DFT-r2SCAN run on Ti6GaAl (space group P-6m2) finished: real part of the dielectric constant at a wavelength of 633 nm = 5.1, ε2 at 633 nm = 24
DFT-r2SCAN run on LiRb4F6 (space group Cc) finished: saturation magnetisation μ_0M_s = 0.049 T
DFT-r2SCAN run on Fe6V5Ti (space group Cmmm) finished: saturation magnetisation μ_0M_s = 0.33 T, degree of spin polarisation at the Fermi energy = 33 %
DFT-r2SCAN run on Al3CuNd (space group I4mm) finished: mean Nd Bader volume = 20.8 Å^3, mean Cu Bader volume = 25.9 Å^3, mean Al Bader volume = 15.9 Å^3
DFT-HSE06 run on GdRbSe4 (space group P4/nbm) finished: theoretical electronic band gap = 1.32 eV
r2SCAN+rVV10 run on PbTe (space group P63/mmc) finished: electron effective mass = 1.00 mₑ [measured: PbTe (halite, Fm-3m): electron mass = 0.21 m_e (density-of-states)]
DFT-r2SCAN run on Ba3PdAg (space group Cmcm) finished: color coordinate L* = 73, CIE 1976 a* coordinate = -5, b* = 16, metric chroma C*ab = 17
DFT-r2SCAN run on Zr2Sc3N4 (space group C2/m) finished: ρλ product along the least favorable axis = 29.4 ×10⁻¹⁶ Ω m²